Calculated properties

* 8H-carborundum, +1.6% uniaxial strain along [1-100], other dimensions held: DFT-PBE hole effective mass mh* harmonically averaged over directions 0.565 m_0, energy difference ΔE with respect to the unstrained lattice 3.912 meV per atom, stress along the uniaxial loading direction (positive for tension) 7.477 GPa; vs lab value: unstrained SiC (6H, P63mc): hole mass 1 m_e (single overall value)
* GeSi4 (space group C2/m), +3% uniaxial strain along [010]: DFT-PBE hole effective mass mh* harmonically averaged over directions 0.193 m_0, energy difference ΔE with respect to the unstrained lattice 8.421 meV per atom, stress along the uniaxial loading direction (positive for tension) 4.249 GPa
* lead(II) tellurite (space group P2₁/m), +1% uniaxial strain along [010]: DFT-PBEsol hole effective mass mh* harmonically averaged over directions 1.234 m_0
* Ba₃B₂As₄ (space group P2₁2₁2₁): DFT-PBEsol hole effective mass mh* harmonically averaged over directions 1.554 m_0
* Sr₂HfSnO₆ (space group P4/m): DFT-PBEsol hole effective mass mh* harmonically averaged over directions 1.135 m_0
* HgCd₄S₄Se (space group I4̄m2): DFT (LDA) hole effective mass mh* harmonically averaged over directions 0.158 m_0
* NaLaHf₂O₆ (space group P4/mmm): DFT-PBE (remark: doubtful) hole effective mass mh* harmonically averaged over directions 1.661 m_0
* Cd₃Hg₃Be₅ZnS₁₂ (space group P31m): GLLB-SC hole effective mass mh* harmonically averaged over directions 0.541 m_0
* ScGaN₂ (space group P3m1): LDA (VWN) hole effective mass mh* harmonically averaged over directions 2.445 m_0
* BaCaTi2O6 (space group P4mm), -1% uniaxial strain along [110]: DFT-PBE hole effective mass mh* harmonically averaged over directions 1.587 m_0, energy difference ΔE with respect to the unstrained lattice 0.431 meV per atom, stress along the uniaxial loading direction (positive for tension) -1.379 GPa
* PbHg₂S₂Se (space group P3m1): DFT-PBEsol (remark: doubtful: the gap is so narrow that the bands may be inverted) hole effective mass mh* harmonically averaged over directions 0.740 m_0
* Sc₃BN₄ (space group Pm): optB86b-vdW hole effective mass mh* harmonically averaged over directions 0.944 m_0
* zinc blende boron monophosphide: DFT-PBEsol hole effective mass mh* harmonically averaged over directions 0.276 m_0
* Au₃PS₄ (space group Pmn2₁): LAK hole effective mass mh* harmonically averaged over directions 0.723 m_0
* HfZr₃O₈ (space group Pmm2): DFT-PBEsol (remark: doubtful) hole effective mass mh* harmonically averaged over directions 1.716 m_0
* YScAlN₃ (space group P3m1): DFT-PBE hole effective mass mh* harmonically averaged over directions 0.422 m_0
* LiBiZr₂O₆ (space group C2/m): DFT (r2SCAN) (remark: doubtful) hole effective mass mh* harmonically averaged over directions 2.204 m_0
* LiFeF₄ (space group I4₁/amd), at 5 GPa: DFT-PBE (remark: not the ground state; doubtful) hole effective mass mh* harmonically averaged over directions 2.412 m_0
* SnSiO4 (space group P21): DFT (r2SCAN) hole effective mass mh* harmonically averaged over directions 4.572 m_0
* Ba₂LaNbO₆ (space group Pmm2): DFT-PBEsol (remark: doubtful) hole effective mass mh* harmonically averaged over directions 2.413 m_0
* zirconium(IV) oxide (space group P4₂/nmc), +2% uniaxial strain along [110]: DFT-PBEsol (remark: doubtful) hole effective mass mh* harmonically averaged over directions 1.394 m_0
* Na2LiAlH6 (space group Fm-3m): DFT-PBEsol hole effective mass mh* harmonically averaged over directions 0.597 m_0
* Ag₃NbS₄ (space group P4̄3m): DFT-PBE hole effective mass mh* harmonically averaged over directions 0.782 m_0, G_VRH 12.24 GPa, polycrystalline Young's modulus (Hill) 31.30 GPa, elastic tensor component C11 52.29 GPa, elastic tensor component C12 9.29 GPa
* SnZnO₂ (space group P4mm), at 6 GPa: rVV10 (remark: doubtful) hole effective mass mh* harmonically averaged over directions 0.527 m_0
* lithium calcium germanate (space group I4̄2m), -1.5% biaxial strain in the (001) plane, other dimensions held: r2SCAN+rVV10 hole effective mass mh* harmonically averaged over directions 2.250 m_0, energy difference ΔE with respect to the unstrained lattice 4.804 meV per atom, average in-plane stress (tensile positive) -4.717 GPa
* Al₄PAs₃ (space group Cm), on the lattice of Ga4PAs3: DFT (LDA) hole effective mass mh* harmonically averaged over directions 0.339 m_0
* Sn₅MgO₆ (space group P4mm), +2.25% biaxial strain in the (001) plane, other dimensions held: SCAN hole effective mass mh* harmonically averaged over directions 1.450 m_0
* Ga₄TeSe₂S (space group P3m1), P3m1 order with 12% unlike pairs: PBE+D4 hole effective mass mh* harmonically averaged over directions 0.290 m_0
* CaSrSn2O6 (space group P4/mmm): MS2 (remark: doubtful) hole effective mass mh* harmonically averaged over directions 1.028 m_0
* Ge₃Si₃N₈ (space group C2), -1% biaxial strain in the (100) plane: DFT-PBE (remark: doubtful) hole effective mass mh* harmonically averaged over directions 1.366 m_0
* CsFeS₂ (space group Immm): r2SCAN+rVV10 hole effective mass mh* harmonically averaged over directions 1.317 m_0, largest local spin magnetic moment μ_spin 3.266 Bohr magnetons
* aluminum orthoniobate (space group P4̄m2), at 4 GPa: optB88-vdW (remark: doubtful) hole effective mass mh* harmonically averaged over directions 1.060 m_0